Formula	Symmetry	System	Theory	Remark	Calculated bandgap energy [eV]	experimental value
NiPtRu2	#65	+2.4% isotropic strain within the (100) plane	HSE06	-	0.00	-
Li2B2ZrO6	R-3m	-	B3PW91	-	5.11	-
NbNiSi	Imma	-	HISS	-	0.00	-
Lu3SeP2	#71	-	HSE06	-	0.00	-
CsRbAu2Te2Se4	C2	-	r2SCAN	doubtful: two programs disagree under PBEsol	1.32	-
Ga4Te3Se	P3m1	at 4.5 GPa	M08-HX	-	2.63	-
La2Ru3Pt	R-3m	-	r2SCAN	-	0.00	-
Nb2WCN2	Amm2	-	PBEsol+DMFT	-	0.00	-
CaBa3	#65	-	PBEsol	-	0.00	-
NaBC	#187	-	mBEEF	-	0.81	-
PtCaSiGe2	#107	+2.4% isotropic strain within the (110) plane	WC	-	0.00	-
SnLa2BaO6	#146	+3% strain along the [0001] axis, no transverse cell relaxation	WC	-	2.98	-
Sc3MgC	#221	-	HSE06	-	0.00	-
BaCu2P4	I4/mmm	-	LAK	-	0.00	-
3R-WS2	#160	+0.5% axial strain in the [11-20] direction	GFN1-xTB (tight binding)	doubtful: it relaxed to a cell whose proportions differ from the given one's by over 8%	1.78	unstrained WS2 (3R, R3m): optical gap 2.07 eV
BeCdSe2	#8	same cell size and shape as MgBeSe2	mBEEF	-	2.40	-